Computed values

tetragonal Sc2PdCu2(101) [I4/mmm, tetragonal], 9.6 Å film; PBEsol; density of states within about 0.2 eV of the Fermi level 0.684 states/eV per atom
tetragonal Ta4N5 [I4/m, tetragonal]; HSE06; density of states within about 0.4 eV of the Fermi level 0.139 states/eV per atom